Computed values

formula  system  method  remark  Al 2p3/2 binding energy shift relative to the substrate peak [eV]
pristine α-Al2O3(0001)  surface Al atom (bonded to 6 O; 0.7 Å below the adsorbate-free surface's top heavy atom) beside reacted SiMe2Cl2 (split into C2H6ClSi (on O) and Cl (on Al)), coverage 0.73 per nm²  HSE06 ΔSCF on r²SCAN+rVV10 geometries  its lab check passed, but had no case like this; other products may be lower  0.07